amorphous In-Ga oxide (In:Ga = 2:1), O atom (bonded to 3 In; 3.72 Å from the defect) at an O vacancy holding one H (charge +1; as H on metal; the missing O was bonded to 3 In and 1 Ga; nearest metals In at 2.2 Å, In at 2.2 Å, In at 2.2 Å, Ga at 2.3 Å and Ga at 4.0 Å) by r2SCAN meta-GGA (remark: such values missed their lab check; a learned potential made the glass) => NQCC C_Q for ¹⁷O -5.43 MHz, asymmetry parameter of the nuclear quadrupole interaction 0.84
decomposition of surface-bound Si3H8 to surface-bound SiH3SiHSiH3 and H on Si-terminated PtSi(011) (b < a < c) bearing an Si precoverage of 15.8 per nm², 1.58 nm² cell by optB88-vdW//rev-vdW-DF2 (remark: not checked against measurements; the surface itself rearranges; the layer rearranges into a lower form than its reference; an adsorbed state may be short-lived; the search may have missed a lower arrangement of the layer) => reaction energy with each species adsorbed separately -1.59 eV